{"formula": "bare Mo(110)", "case": "reaction MoO2Cl2 → MoOCl2* + O* at a full inhibitor layer of pyrrole (bound by pyrrole → C4H4N* + ½ H2; 4.6 per nm²), 1.54 nm² cell, gas at 10 Pa", "xc": "transition-state theory on optB88-vdW//r2SCAN+rVV10", "remark": "not checked against measurements; from a constrained structure, not a true saddle; the adsorbed precursor is ionized, so this holds only at about one per cell; the inhibitors move aside, over an unknown barrier; the top may be a constrained point on the way into the layer; with estimated vibrations", "Arrhenius activation energy of the surface reaction starting from the adsorbed state at 400 °C [eV]": 0.48, "log10 of the rate constant from the adsorbed state in s⁻¹ at 400 °C": 8.3, "log10 of forward reaction events per site per second at 400 °C, disregarding the reverse reaction": 1.4}
{"formula": "gaseous Co(NH2)", "case": "name: amidocobalt", "xc": "ωB97X-D3(BJ)", "ZPE correction [eV]": 0.643}
{"formula": "aqueous cleavage of the Si-O bond of Si(CH3)2-O in the ring Si(CH3)2O(SiH2O)2 (a cluster model of a low-k organosilicate) by water (helped by H3PO4)", "case": "3 more waters included explicitly, 1 mol dm⁻³ etchant, proceeds directly with no adduct", "xc": "r2SCAN-D4/SMD//B3LYP-D4", "remark": "this method missed its lab check", "free energy of activation ΔG_act (25 °C, max. rise from reactants or any prior minimum) [kJ mol⁻¹]": 90.2, "decadic logarithm of the Eyring–Polanyi rate per bond in s⁻¹ at 25 °C with etchant at 1 mol dm⁻³": -3.0}
{"formula": "cobalt cluster containing 2 atoms, supported on iridium(111)", "case": "most stable horizontal arrangement", "xc": "r2SCAN+rVV10", "shortest intracluster Co–Co distance [Å]": 2.53, "min. distance to a surface iridium atom [Å]": 2.39, "cluster charge by Bader (QTAIM) partitioning [e]": 0.79, "Σm_Hirshfeld over the cluster atoms (spin only) [Bohr magnetons]": 4.5, "cluster–support adhesion energy, E_adh (gas-phase cluster fixed in the adsorbed geometry as reference, positive for binding) [eV]": 6.52}
{"formula": "gas-phase reaction Al(N(CH3)2)2(CH3O) → Al(N(CH3)2)2 + CH3O", "xc": "RPBE//PBE0-D3(BJ)", "remark": "not checked against measurements", "enthalpy of reaction at 298 K [kJ mol⁻¹]": 406.5}
{"formula": "conversion of adsorbed CH3CH and adsorbed oxygen into adsorbed CH2CH and adsorbed OH on Ru(10-11)", "xc": "r2SCAN+rVV10//rev-vdW-DF2", "remark": "not checked against measurements", "ΔE_rxn (species adsorbed separately) [eV]": 0.26}
{"formula": "(Si, Sn) co-doped monoclinic ZrO2 (P21/c) with 6.25% Si and 6.25% Sn on the cation sites", "case": "zero stress, one Zr28Si2Sn2O64 special quasirandom structure (SQS)", "xc": "r²SCAN", "remark": "not checked against measurements; the monoclinic phase is strongly distorted; a more distorted form of the stress-free monoclinic phase is lower", "smallest pseudocubic lattice constant [Å]": 5.123, "median of the three pseudocubic lattice parameters [Å]": 5.130, "longest pseudocubic lattice constant [Å]": 5.394}
{"formula": "AlAuLu", "sg": "P-62m", "case": "r2SCAN-relaxed structure", "xc": "r2SCAN + spin-orbit coupling + Boltzmann transport with a constant relaxation time", "remark": "the same calculation in r2SCAN missed its lab check on Hall coefficients for a constant mean free path; so anisotropic that a polycrystal's value can lie far from the mean", "ordinary Hall coefficient for B ∥ a and ω_cτ ≪ 1 at 295 K (R_H < 0 for electrons) [×10⁻¹⁰ m³/C]": 3.41, "low-field ordinary Hall coefficient R_H at 295 K for B ∥ c [×10⁻¹⁰ m³/C]": 15.4, "ordinary ⟨R_H⟩ (295 K, B → 0, orientation average) [×10⁻¹⁰ m³/C]": 7.40}
{"formula": "isolated neutral Mg–Mg diatomic system", "case": "lowest potential curve found, separated-atom asymptote set to zero", "xc": "scalar-relativistic MP2", "remark": "not checked against measurements", "pair potential V(r) at r = 0.8 Å [eV]": 98.28, "pair potential V(r) at r = 0.9 Å [eV]": 61.75, "pair potential V(r) at r = 1 Å [eV]": 40.78, "pair potential V(r) at r = 1.1 Å [eV]": 28.41, "pair potential V(r) at r = 1.2 Å [eV]": 20.82, "pair potential V(r) at r = 1.3 Å [eV]": 15.93}
{"formula": "tetragonal BaTiO3", "sg": "P4mm", "case": "Y on Ti's site, with the pure elements as reservoirs", "xc": "HSE06", "remark": "the perfect host is probably unstable at 0 K; a hybrid suits this metal reservoir poorly; not checked against measurements", "E_form (E_F at midgap) [eV]": 0.73, "most stable charge state with the Fermi level at midgap [e]": -1, "formation energy at the VBM for charge state 0 [eV]": 2.11, "formation energy at the VBM for charge state -1 [eV]": 2.41}
{"formula": "amorphous In-Ga-Zn oxide (In:Ga:Zn = 1:1:2)", "case": "36 Zn atoms, defect-free, quenched sample 6", "xc": "r²SCAN", "remark": "not checked against measurements; a learned potential made the glass", "std dev of initial-state ΔBE(Zn 1s) over atomic sites [eV]": 0.34, "lowest initial-state Zn 1s core-level shift (CLS) with respect to the mean binding energy [eV]": -0.73, "largest upward shift of the Zn 1s core-level binding energy from its site-averaged value (initial-state model) [eV]": 0.87}
{"formula": "beta-Si3N4", "sg": "P63/m", "case": "Si on N's site next to a vacancy of N, charge +1, spin 1/2, on the N site with 3 Si at a mean 1.73 Å and the N site with 3 Si at a mean 1.74 Å, about C1 symmetry, nucleus: Si with 4 N at 1.72 to 1.73 Å, 2.9 Å from the atom with the most spin", "xc": "DD-PBE0 on HSE06 geometries", "remark": "the isotropic part lacks core polarization", "²⁹Si isotropic hyperfine coupling constant [MHz]": -24.8, "anisotropic ²⁹Si hyperfine constant b (A∥ = a + 2b) [MHz]": -2.15}